DFT results

elementary step Co(CO)3(NO)* → Co(CO)2(NO)* + CO* over the Si termination of CoSi2(111) in the presence of preadsorbed hydrogen (8.1 atoms/nm²), supercell area of 1.12 nm² by harmonic transition-state theory on RPBE//rev-vdW-DF2 (remark: counts from the reactant's rearranged layer; the top may be too high, as its layer is in a higher form than the reactant's; any barrier to entering the layer is left out; may be too fast, as any rise to the separated fragments isn't counted) => log10 of the probability of reaction per impinging gas molecule at 300 °C, provided the layer does not block it -17.5
fourth transition state in the aqueous cleavage of the Ge-O bond of Ge(OH)3-OH by water, 3 further explicit waters, in pure water, associative path; at this point: Ge-O breaks by ωB97M-V/SMD//B3LYP-D4 => Ge-O WBO (bond to leaving group) 0.17, intrinsic atomic orbital (IAO) charge on the Ge center 1.76 e, intrinsic atomic orbital (IAO) charge of the departing oxygen -0.76 e
zirconium diboride in P6/mmm, interstitial platinum diffusion by r²SCAN (remark: not checked against measurements; may not be converged with the cell's size; a lower path may be missing) => transition-state solution energy of Pt, highest saddle, vs. elemental bulk Pt 11.52 eV
cleavage of adsorbed CHNH2 into adsorbed CNH2 and H on NiAl(100) by non-spin-polarized r²SCAN+rVV10//rev-vdW-DF2 in VASP (remark: the same calculation in rev-vdW-DF2 missed its lab check; these minima needn't be the lowest) => forward activation energy from the local minimum immediately preceding the transition state 1.483 eV, reverse barrier height measured from the first local minimum past the saddle point 0.725 eV
SiH2Br2 adsorbed on the (110) facet of tetragonal-phase MoSi2 terminated by molybdenum and silicon by detailed balance with unit sticking on RPBE//rev-vdW-DF2 (remark: the same calculation in rev-vdW-DF2 missed its lab check on binding energies; some starts fell apart, so it may be short-lived) => log10 of the desorption rate constant in s⁻¹ at 200 °C 7.7
Ba-doped Sr5Ti4O13 (Ruddlesden-Popper phase, 2 Sr replaced per 2 formula units), lowest arrangement found, stress-free, space group Cm, the ideal Ruddlesden-Popper cell's axes a ≤ b, single domain at 0 K and fixed strain by r²SCAN+rVV10 with PBEsol's Born charges and ε∞ (remark: this method missed its lab check; functionals disagree on whether it's polar; seems to include a switch that may be irreversible; the cell is polar, so this may be a frozen ferroelectric's response) => differential permittivity along b averaged over fields from −1 to +1 MV/cm 191, induced polarisation along the b axis at 1 MV/cm, in the stiffer sense 11.67 μC/cm², energy stored per unit volume in a 1 MV/cm field along the stiffer of the ±b directions 4.35 J/cm³, ΔPb from 0 to 1 MV/cm (E ∥ b, softer sense) 21.95 μC/cm², Wst (1 MV/cm, E ∥ b, softer sense) 4.37 J/cm³
hydroxyl-covered wurtzite-type ZnO(0001) bearing 5.6 bridge-bonded OH groups per square nanometer, C atom (bonded to H and 2 C; one of 4 alike) of intact adsorbed HfCp(NMe2)3, adsorbed at a surface density of 0.92 × 10¹⁴ per cm² by PBEsol ΔSCF on r²SCAN+rVV10 geometries (remark: its lab check passed, but had no case like this; the slab has an unscreened polarization field; partly dissociated, with a bond stretched by over 18%; the slab's own field lowers the top's lines by roughly 0.2 eV against the substrate's; a bond of the surface opens) => C 1s binding energy (referenced to the vacuum level of the adsorbate-free surface, calibrated to one measured line) 286.43 eV
hydroxylated monoclinic ZrO2(-111), with 2.3 terminal OH, 2.3 bridging OH and 2.3 H2O per nm², etch step HBr(g) → Br (on 1 Zr) + H (on 1 O) (HBr splitting its H-Br bond, starting over Zr and O), 1.33 nm² cell by transition-state theory on HSE06-D3(BJ)//r²SCAN+rVV10 (remark: not checked against measurements) => log10 of the elementary-step rate constant in s⁻¹ from the adsorbed state at T = 25 °C 11.5, log10 of the elementary-step rate constant in s⁻¹ from the adsorbed state at T = 250 °C 12.1, log10 of the elementary-step rate constant in s⁻¹ from the adsorbed state at T = 600 °C 12.3
AlAs:S (F-43m, N_S = 3.4×10²⁰ cm⁻³, 1.56% of As sites), periodic neutral impurities, r2SCAN lattice of the undoped host, spin-orbit coupling neglected by TASK on r²SCAN geometries (remark: the same calculation in HSE06 missed its lab check) => computed ΔEg on doping (host-like band edges) -0.031 eV
Ia-3 phase of In2O3 with rhenium incorporated at 3.12% of its indium sites (9.5×10²⁰ dopants per cm³), periodic array of neutral dopants, site beside 6 O, at the undoped r2SCAN lattice, second-lowest competing form, moved to the site beside 6 O, site symmetry 2 by r²SCAN (remark: not checked against measurements) => relative energy with respect to the preferred configuration with site symmetry -3 1.51 eV, average Re nearest-neighbor distance 2.044 Å, length of the shortest bond to rhenium 1.997 Å, length of the longest bond between rhenium and its nearest neighbours 2.132 Å, Re off-center displacement 0.03 Å
low-density a-InGaZnO4 model with ρ = 5.24 g·cm⁻³, H atom (neighbours Ga at 1.61 Å (which has 3 O); nearest O at 2.77 and 2.77 Å) at an O vacancy holding one H (charge 0; as H on metal; the missing O was bonded to 2 In and 1 Ga; nearest metals Ga at 1.9 Å, In at 2.3 Å, In at 2.4 Å, In at 2.9 Å and Ga at 3.2 Å) by LAK on r²SCAN geometries (remark: not checked against measurements; a learned potential made the glass; this form is never the stable one in HSE06) => isotropic hyperfine constant A_iso of ¹H 42.6 MHz, ¹H A-tensor principal value (smallest by absolute value) 38.6 MHz, principal hyperfine parameter Aii of ¹H (second largest in magnitude) 39.9 MHz, ¹H HFCC (largest-magnitude principal component) 49.4 MHz
In-Zn-O in the amorphous phase (In:Zn at. ratio 1:1), Zn atom (with a share of the trapped electrons; neighbours O at 1.92, 2.00 and 2.16 Å; nearest metal In at 2.63 Å; 1.57 Å from the defect) at an O vacancy with one H 4.1 Å away (charge -1; as H on metal; the missing O was bonded to 2 In and 2 Zn; the metals nearest to the vacant site are Zn at 1.6 Å, In at 1.8 Å, In at 2.5 Å, In at 3.1 Å and Zn at 3.3 Å) by HSE06 ΔSCF on r²SCAN geometries (remark: not checked against measurements; a learned potential made the glass; metals trap two of the electrons, and in HSE06 such forms are almost never as stable as charge +1; without the cell's charged background, about 0.2 eV higher per unit of positive charge) => Zn 2p core-level binding energy shift relative to the Zn average in the defect-free film 0.17 eV
cleavage of SiH2I2* into SiH2I* + I* on a NbSi2(10-12) slab terminated by Si and pre-covered by 7.8 CH3 per nm², supercell area of 1.53 nm² by rev-vdW-DF2 (remark: the saddle has no imaginary mode on a rigid slab; the surface itself rearranges; the layer rearranges into a higher form than its reference, and a lower one may exist; may include a further rebuilding of the surface; an earlier saddle may be higher) => I–Si distance in the transition state, breaking bond 3.29 Å, net QTAIM charge on the adsorbate in the transition state -0.55 e, ΔZPE‡ (forward) -0.01 eV
Os2Al3 in I4/mmm, (V_{Al}–N_{i}) defect complex, vacant Al 2a site by r²SCAN + defect scattering theory (remark: not checked against measurements; spin-orbit coupling would change it; only metastable, as the same atoms are lower as a pair) => direction-averaged residual resistivity per atomic percent in the dilute limit 79.9 μΩ cm per at.%, a-axis residual resistivity per atomic percent in the dilute limit 27.6 μΩ cm per at.%, Δρ0,c per at.% in the dilute limit 184 μΩ cm per at.%
one Sc atom on free-standing monolayer h-BN with a Stone-Wales defect by HSE06+rVV10 on r²SCAN+rVV10 geometries (remark: the same calculation in r2SCAN+rVV10 missed its lab check; the highest hop lies on one face, not in the crossing) => ETS (through-sheet penetration, free atom = 0) -0.60 eV, ΔETS for passing through the sheet (ref. adatom on pristine sheet) -0.31 eV
P_S in freestanding 1L MoS2 (2H phase, biaxial strain ε = +2%) by r²SCAN+rVV10 => lowest-energy charge state for a mid-gap Fermi level -1 e
(001)-oriented CaTiO3/CaHfO3 perovskite superlattice, P21 structure at zero stress, 1 + 1 cation planes per period, a ≤ b (pseudocubic) by LDA (remark: the same calculation in r2SCAN+rVV10 missed its lab check; the cell is polar, so this may be a frozen ferroelectric's response) => soft-mode wavenumber along a 91 cm-1, soft-mode frequency ωs in the b direction 119 cm-1, polar soft-mode frequency ωSM along c 126 cm-1, soft-mode dielectric strength normalised to the sum over all polar phonons (E ∥ a) 0.37, ratio of the soft-mode dielectric strength to the ionic permittivity along b 0.16, relative weight of the soft mode in the phonon part of the permittivity (E ∥ c) 0.15
beta-silicon nitride, (Si_{N}–Mg_{Si}) defect complex, N site, CN = 3 (Si), d_avg = 1.74 Å, M = 0 μB (q = -1), 1 μB (q = -2), metastable at q = -1 by DD-r²SCAN (remark: such values missed their lab check) => vertical emission energy for recombination of a conduction band electron with the defect in charge state -1 1.03 eV, vertical photoionisation energy for electron release from charge state -2 3.77 eV, vertical emission energy for radiative hole capture at charge state -2 3.18 eV, vertical photoionization energy for hole emission from charge state -1 5.92 eV
α-cristobalite SiO2(101) with 4.9 single silanols per nm², band of the bend of OH bonded to Si (the lower in wavenumber of 2 such; one mode per cell) at the reacting site after the step O-Ru(C5H5)* + H2O + H2O → O-Ru(OH)* + CpH + H2O (earlier: RuCp2 binds at O-H and loses Cp as CpH), 1.6 nm² cell by r²SCAN+rVV10 (remark: not checked against measurements; the product may have lower forms) => IIR per cell (E ⊥ surface) 11 km/mol
amorphous HfF4, ligand transfer F* + AlH(CH3)2 → H* + AlF(CH3)2, which hands H to a top Hf atom (originally bonded to 6 F), 1.39 nm² cell by ωB97M-V//r²SCAN+rVV10 (remark: r2SCAN+rVV10 missed its lab check on barriers; a lower path may exist; one site of one small amorphous model; the barrier may be largely the molecule's release from another site) => intrinsic activation energy (relative to the adsorbed reactant) 1.05 eV, energy of the TS referenced to the separated reactants -0.75 eV, ETS − E_products(ads) 0.77 eV, Ea,overall (largest rise from any state to a later one, incl. desorption) 2.13 eV
gas-phase dissociative electron attachment e⁻ + YCp2H → YCp2 + H⁻ by PBE0-D3(BJ)//ωB97X-D3(BJ) (remark: not checked against measurements) => thermochemical reaction threshold ΔE(0 K) 2.46 eV
hydroxylated α-Al2O3(0001) slab bearing 15.3 bridging OH per square nanometer of surface, band of the O-H stretch of OH bonded to two Al (2 modes per cell) at the reacting site after the step O-SiMe3* + ZnEt2 → O-ZnEt* + SiMe3Et (earlier: SiMe3(NMe2) binds at O-H and loses NMe2 as HNMe2), 1.4 nm² surface cell by rev-vdW-DF2 (remark: not checked against measurements; the product may have lower forms) => IIR per cell (E ⊥ surface) 18 km/mol
Ga-Zn-O in the amorphous phase (Ga:Zn at. ratio 1:2), O atom (bonded to 1 Ga and 3 Zn; 3.82 Å from the defect) at an O vacancy holding one H (charge -1; as H on metal; the missing O was bonded to 2 Ga and 1 Zn; nearest metals Zn at 1.8 Å, Ga at 1.9 Å, Ga at 2.1 Å, Zn at 2.7 Å and Ga at 3.4 Å) by LAK on r²SCAN geometries (remark: such values missed their lab check; a learned potential made the glass; metals trap two of the electrons, and in HSE06 such forms are almost never as stable as charge +1) => NQCC C_Q for ¹⁷O 2.27 MHz
amorphous InGaZnO_x (In/Ga/Zn molar ratio 3/1/1), O atom (neighbours In at 2.08 Å (which has 5 O), In at 2.20 Å (6 O), In at 2.22 Å (5 O), In at 2.34 Å (5 O); 2.47 Å from the defect) at an O vacancy (charge +2; the missing O was bonded to 3 In and 1 Zn; nearest metals In at 2.2 Å, In at 2.4 Å, Zn at 2.7 Å, In at 2.7 Å and Zn at 2.9 Å) by r²SCAN (remark: such values missed their lab check; a learned potential made the glass) => NQCC C_Q for ¹⁷O -2.36 MHz, EFG asymmetry parameter η 0.26